Within DFT (r2SCAN), ZrNbB4 (space group Immm) is found to have a plasma frequency of 6.70 eV, a rms Fermi velocity of 8.34 ×10⁵ m/s, a resistivity times mean free path of 9.61 ×10⁻¹⁶ Ω m², a lowest plasma frequency of 6.24 eV, a highest plasma frequency of 7.12 eV and a resistivity times mean free path along best axis of 8.88 ×10⁻¹⁶ Ω m².
IrMgCa4 (space group C2/c) was studied in DFT (r2SCAN), where its plasma frequency equals 2.98 eV, its rms Fermi velocity equals 4.17 ×10⁵ m/s, its resistivity times mean free path equals 24.8 ×10⁻¹⁶ Ω m², its lowest plasma frequency equals 2.84 eV, its highest plasma frequency equals 3.19 eV and its resistivity times mean free path along best axis equals 21.4 ×10⁻¹⁶ Ω m².
MnZr3Hf3Te2 (space group P-62m) was studied in DFT (r2SCAN), where its plasma frequency equals 2.68 eV, its rms Fermi velocity equals 3.31 ×10⁵ m/s, its resistivity times mean free path equals 24.4 ×10⁻¹⁶ Ω m², its lowest plasma frequency equals 1.49 eV, its highest plasma frequency equals 4.13 eV and its resistivity times mean free path along best axis equals 10.7 ×10⁻¹⁶ Ω m².
Within DFT (r2SCAN), PtNi7Co4 (space group P-1) is found to have a plasma frequency of 5.60 eV, a rms Fermi velocity of 4.00 ×10⁵ m/s, a resistivity times mean free path of 8.61 ×10⁻¹⁶ Ω m², a lowest plasma frequency of 5.41 eV, a highest plasma frequency of 5.85 eV and a resistivity times mean free path along best axis of 7.43 ×10⁻¹⁶ Ω m².
Within DFT (r2SCAN), Sn4Ag3ScSr2 (space group P-4m2) is found to have a plasma frequency of 3.71 eV, a rms Fermi velocity of 6.24 ×10⁵ m/s, a resistivity times mean free path of 25.3 ×10⁻¹⁶ Ω m², a lowest plasma frequency of 0.98 eV, a highest plasma frequency of 4.49 eV and a resistivity times mean free path along best axis of 17.6 ×10⁻¹⁶ Ω m².
Within DFT (r2SCAN), Rh5V3 (space group Amm2) is found to have a plasma frequency of 3.51 eV, a rms Fermi velocity of 3.31 ×10⁵ m/s, a resistivity times mean free path of 14.3 ×10⁻¹⁶ Ω m², a lowest plasma frequency of 2.79 eV, a highest plasma frequency of 3.97 eV and a resistivity times mean free path along best axis of 11.3 ×10⁻¹⁶ Ω m².
Pd5SiBi (space group P4/mmm) was studied in DFT (r2SCAN), where its plasma frequency equals 4.30 eV, its rms Fermi velocity equals 5.53 ×10⁵ m/s, its resistivity times mean free path equals 15.6 ×10⁻¹⁶ Ω m², its lowest plasma frequency equals 4.18 eV, its highest plasma frequency equals 4.36 eV and its resistivity times mean free path along best axis equals 14.9 ×10⁻¹⁶ Ω m².
Within DFT (r2SCAN), IrCuB (space group Fdd2) is found to have a plasma frequency of 2.45 eV, a rms Fermi velocity of 4.21 ×10⁵ m/s, a resistivity times mean free path of 38.4 ×10⁻¹⁶ Ω m², a lowest plasma frequency of 2.17 eV, a highest plasma frequency of 2.84 eV and a resistivity times mean free path along best axis of 31.1 ×10⁻¹⁶ Ω m².
Within DFT (r2SCAN), Ni2Sr3 (space group Cmmm) is found to have a plasma frequency of 2.57 eV, a rms Fermi velocity of 3.72 ×10⁵ m/s, a resistivity times mean free path of 30.2 ×10⁻¹⁶ Ω m², a lowest plasma frequency of 2.17 eV, a highest plasma frequency of 2.82 eV and a resistivity times mean free path along best axis of 23.5 ×10⁻¹⁶ Ω m².
Ti5CSb3 (space group P63/mcm) was studied in DFT (r2SCAN), where its plasma frequency equals 1.98 eV, its rms Fermi velocity equals 1.69 ×10⁵ m/s, its resistivity times mean free path equals 23.3 ×10⁻¹⁶ Ω m², its lowest plasma frequency equals 1.78 eV, its highest plasma frequency equals 2.32 eV and its resistivity times mean free path along best axis equals 17.9 ×10⁻¹⁶ Ω m².
Within DFT (r2SCAN), SnCuPt2 (space group Pmmn) is found to have a plasma frequency of 7.00 eV, a rms Fermi velocity of 9.98 ×10⁵ m/s, a resistivity times mean free path of 10.2 ×10⁻¹⁶ Ω m², a lowest plasma frequency of 5.46 eV, a highest plasma frequency of 8.01 eV and a resistivity times mean free path along best axis of 7.62 ×10⁻¹⁶ Ω m².
Within DFT (r2SCAN), VMn2As (space group Fm-3m) is found to have a plasma frequency of 3.66 eV, a rms Fermi velocity of 2.87 ×10⁵ m/s, a resistivity times mean free path of 12.5 ×10⁻¹⁶ Ω m² and a spin polarisation of current of -26 %.
ordered HfGe0.5Si0.5 (space group Amm2) was studied in DFT (r2SCAN), where its plasma frequency equals 3.49 eV, its rms Fermi velocity equals 6.16 ×10⁵ m/s, its resistivity times mean free path equals 26.2 ×10⁻¹⁶ Ω m², its lowest plasma frequency equals 3.31 eV, its highest plasma frequency equals 3.77 eV and its resistivity times mean free path along best axis equals 24.3 ×10⁻¹⁶ Ω m².
Ga2Au2HfBa (space group P-6m2) was studied in DFT (r2SCAN), where its plasma frequency equals 3.24 eV, its rms Fermi velocity equals 4.06 ×10⁵ m/s, its resistivity times mean free path equals 25.1 ×10⁻¹⁶ Ω m², its lowest plasma frequency equals 1.89 eV, its highest plasma frequency equals 3.74 eV and its resistivity times mean free path along best axis equals 22.1 ×10⁻¹⁶ Ω m².
GaZn2Ag9 (space group P4/mmm) was studied in DFT (r2SCAN), where its plasma frequency equals 7.69 eV, its rms Fermi velocity equals 11.6 ×10⁵ m/s, its resistivity times mean free path equals 10.0 ×10⁻¹⁶ Ω m², its lowest plasma frequency equals 7.41 eV, its highest plasma frequency equals 7.83 eV and its resistivity times mean free path along best axis equals 9.62 ×10⁻¹⁶ Ω m².
Within DFT (r2SCAN), Ca6Cu2Ag (space group Immm) is found to have a plasma frequency of 2.52 eV, a rms Fermi velocity of 3.09 ×10⁵ m/s, a resistivity times mean free path of 26.2 ×10⁻¹⁶ Ω m², a lowest plasma frequency of 2.40 eV, a highest plasma frequency of 2.62 eV and a resistivity times mean free path along best axis of 24.4 ×10⁻¹⁶ Ω m².